When the band of the Si-O stretch of O bonded to Hf and Si (mixed with the Hf-O stretch of O bonded to Hf and Si; one mode per cell) at the reacting site before the step O-HfI3* + H → O-HfI2* + HI (earlier: HfI4 binds at O-H and loses I as HI) on SiO2(101) (α-cristobalite, 4.9 single silanols/nm²) (simulation cell of 1.6 nm²) is calculated with PBEsol (remark: not checked against measurements), the out-of-plane IR intensity per cell is 400 km/mol.